Simulation summary

amorphous Si42C10O64 cell representing H-free SiOC with 9 at.% C, reaction Si-O + HF → Si-F + H-O of one molecule with one Si-O bond, attack at Si bearing 3 O and 1 C, leaving O attached to 2 Si with a bond angle of 125°, at one 1.68 Å bond selected for a low-energy product / rev-vdW-DF2 on r²SCAN+rVV10 geometries (remark: not checked against measurements; the glass is a bond-switching model) / energy of the molecule beside the bond before it reacts (relative to the free gas and the empty glass) -0.38 eV
hydrogenated amorphous silicon (a-Si:H) containing 10% hydrogen (H12Si108 supercell), reaction Si-H + H2O → Si-OH + H2 of one molecule with one Si-H bond, at one 1.5 Å bond picked for a low transition state, with the attacked Si bonded to H at 1.50, Si at 2.30, Si at 2.32 and Si at 2.32 Å, and the leaving H to 1 Si / rev-vdW-DF2 on r²SCAN+rVV10 geometries (remark: not checked against measurements; a learned potential made the glass; some cells of the glass have a lower form) / energy of the molecule beside the bond before it reacts (relative to the free gas and the empty glass) -0.48 eV